Al1 Mo3 (Fm-3m, no. 225) | TM | volume: 15.2 Å³/atom
CuZnHgBSe4 (I-4), +0.5% uniaxial strain along [100] | PET-OMAD-S (machine-learned potential) | volume: 20.5 Å³/atom
Hf4 S5 Se5 Ti1 (P3m1, no. 156), (0001) in-plane biaxial strain of +1% | vdW-DF2 (remark: doubtful: the gap is so narrow that the bands may be crossed or inverted) | theoretical band gap: 0.06 eV
As2 O6 Ra1 (P-31m, no. 162) | r²SCAN | theoretical smallest direct gap: 4.287 eV
Cu4 Sb1 Sn1 (P4mm, no. 99) | SevenNet-l3i5 (machine-learned potential) | lowest optical phonon at the zone centre (negative if imaginary): 72.01 cm⁻¹
Ba5 O14 Sr1 Ti4 (Amm2, no. 38), +0.5% uniaxial strain parallel to [001] | GGA-PBEsol | theoretical smallest direct gap: 1.907 eV
Ga1 Na1 S2 (I-42d, no. 122), fixed AgGaS2 cell | GGA-PBEsol | mean distance to the nearest neighbour: 2.319 Å | mean distance from the Na site to its 4 nearest neighbours: 2.564 Å
α-TiAu, (110) in-plane biaxial strain of +3% | HSE12 | density of states within about 0.2 eV of the Fermi level: 0.356 states/eV per atom | mean Fermi velocity: 6.474 10⁵ m/s
Pt1 Ru1 (Pm-3m, no. 221), fixed RuAl cell | MS2 | theoretical band gap: 0.00 eV
Al2 Pt1 Ta6 (P-62m, no. 189) | WC (remark: doubtful: it includes the strain energy of another functional's geometry) | formation energy: -0.18 eV/atom
As3 Sb1 Te6 (P21/m, no. 11) | HSEsol | theoretical smallest direct gap: 0.796 eV
Ga1 N2 Sc1 (R-3m, no. 166) | TPSS | formation energy: -1.03 eV/atom
B1 Ni3 Sr1 (Imma, no. 74) | GGA-PBEsol | lowest optical phonon at the zone centre (negative if imaginary): 110.2 cm⁻¹
C4 Ge1 Si4 Sn1 (I-4, no. 82) | r²SCAN | elastic constant C33: 296.2 GPa | elastic constant C44: 171.3 GPa | Poisson's ratio (Hill average): 0.182 | Vickers hardness (empirical estimate): 20.21 GPa | longitudinal speed of sound in a polycrystal: 8.793 km/s | transverse speed of sound in a polycrystal: 5.484 km/s
V4Co5Sb5 (I-4), +2% biaxial strain in the (100) plane, other dimensions held | GGA-PBEsol (remark: doubtful) | mean electron effective mass: 1.10 m_e
PuGa (I4/mmm) | PBEsol+SOC | theoretical band gap: 0.00 eV
Rb3FeH6 (Fm-3m) | r²SCAN | volume: 15.8 Å³/atom
PtFe6Ni7 (P4/mmm), at 4.5 GPa | BEEF-vdW | net magnetic moment: 1.45 μB/atom
Cd5 Hg2 S7 (I-4m2, no. 119), fixed Hg2Zn5S7 cell | DD-r2SCANH+SOC | theoretical smallest direct gap: 2.041 eV
B4 Sc1 Ta3 (Pmm2, no. 25) | MACE-MPA-0 (machine-learned potential) | bulk modulus: 247 GPa
lithium orthovanadate (P2/c, no. 13) | GGA-PBEsol | hole mass (harmonic mean over directions): 1.341 m_e
high-temperature barium metasilicate, (001) in-plane biaxial strain of -2.4% | HSE | onset of strong absorption (10 per μm): 7.614 eV | reflectance at 589 nm: 6.393 % | refractive index at 589 nm: 1.677 | extinction coefficient at 589 nm: 0.000 | refractive index at 193 nm: 1.885 | extinction coefficient at 193 nm: 0.000; vs expt.: unstrained BaSiO3 (P212121): refractive index 1.67
MnWP2 (P63/mmc) | AM05 | volume: 13.1 Å³/atom
Ag1 Cu2 Se4 Ti1 (I-42m, no. 121), fixed AgCu2SnSe4 cell | PBEsol+DMFT | largest lasting moment of a d shell in the paramagnet: 0.074 μB | largest instantaneous moment of a d shell: 1.508 μB | mass enhancement of the quasiparticles: 1.011
TiSiC2 (P63mc), +0.75% uniaxial strain along [11-20] | GGA-PBEsol (remark: doubtful) | hole mass (harmonic mean over directions): 1.534 m_e
Y2Sc2Ge2N (I4/mmm) | PET-OMAD-S (machine-learned potential) | volume: 19.4 Å³/atom
Al1 In1 Mn2 (P4/mmm, no. 123) | GGA-PBEsol | net magnetic moment: 1.27 μB/atom
Rh4 Sn1 Zn3 (I4/mmm, no. 139) | HSE | volume: 14.1 Å³/atom
Pd8Ga6SnGe (R3), +0.5% biaxial strain in the (0001) plane | GGA-PBEsol | volume: 15.1 Å³/atom
Be1 Te2 Zn1 (Cm, no. 8) | r²SCAN | energy relative to the Pna21 order: 23.21 meV/atom
Ba2 Ni1 Pt1 S6 (Fm-3m, no. 225), at 3 GPa | PBEsol+DMFT | largest lasting moment of a d shell in the paramagnet: 0.099 μB | largest instantaneous moment of a d shell: 1.052 μB | mass enhancement of the quasiparticles: 1.038
Cu7 In1 (Fm-3m, no. 225) | r²SCAN | volume: 12.7 Å³/atom